Calculated properties

[r²SCAN] Rb2HgZn2GeTe6(11-3) (space group C2/c, No. 15) (remark: perhaps lowered by a distortion): surface energy per unit area = 0.26 J/m^2
[r²SCAN] ordered MgHg0.25Cd0.75ZnAs2(11-2) (space group C2/c, No. 15): surface energy per unit area = 0.41 J/m^2
[r²SCAN+rVV10] InPb2Bi (space group P4/mmm), (221) surface: surface energy per unit area = 0.46 J/m^2
[r²SCAN+U+rVV10] molybdenum oxytrifluoride (space group Imm2, No. 44): volume per atom = 12.6 A^3/atom